According to rVV10, N substituting for Se (site 3 of 6) in NbWMoSe6 (Cm) (1 in 18) has a substitutional energy of 1.0 eV.

At the LDA level, an Ir-for-Zn substitution (site 1 of 3) in α-zinc phosphide (1 in every 24 substituted) (remark: doubtful: it includes the strain energy of another functional's geometry) shows a substitutional energy of 0.8 eV.

At the AM05 level, Cu substituting for Ni in ScNi2Al3 (P63/mmc) (1 in 16) (remark: doubtful: it includes the strain energy of another functional's geometry) shows a substitutional energy of 0.9 eV.

According to MACE-MPA-0 (machine-learned potential), an As-for-O substitution (site 1 of 5) in BaMgTe<sub>2</sub>O<sub>7</sub> (Ama2, orthorhombic) (1 in every 28 substituted) has a substitutional energy of 4.5 eV.

According to MACE-MPA-0 (machine-learned potential), a Si-for-Al substitution (next to 6 Al and 4 Ni) in CaNi<sub>5</sub>Al<sub>7</sub> (C2, monoclinic) (1 in every 14 substituted) has a substitutional energy of -0.1 eV.

At the PBEsol level, an Ag-for-Hg substitution in MgHgTe<sub>2</sub> (Pmn2<sub>1</sub>, orthorhombic) (1 in every 8 substituted) shows a substitutional energy of 0.7 eV.

According to PBEsol, a Zn-for-Ni substitution in CoPd<sub>2</sub>Ni (Cmmm, orthorhombic) (1 in every 8 substituted) has a substitutional energy of -0.9 eV.

According to LDA, an In-for-Cd substitution (site 1 of 2) in Cd<sub>2</sub>Zn<sub>2</sub>Se<sub>3</sub>Te (R3m, rhombohedral) (1 in every 8 substituted) (remark: doubtful: it includes the strain energy of another functional's geometry) has a substitutional energy of 0.7 eV.